Simulation summary

- EuTiO3 in Pm-3m, +2.4% biaxial strain in the (110) plane: PW91 max. atomic spin moment ms 6.620 Bohr magnetons
- Pb3Ge5 in Cm, #8: PBE average volume per atom 31 Å^3/atom
- Bi2Sb2Se3Te3 in Pm, #6, (001) biaxial strain, ε∥ = -1.5%, ε⊥ = 0: PBE+D3(BJ) E(ε) − E(0) 4.336 meV per atom, average in-plane stress (tensile positive) -1.568 GPa
- Hg2SO4 in P2/c, #13, (001)-plane biaxial strain: -1%: rev-vdW-DF2 effective mass of electrons 0.38 mₑ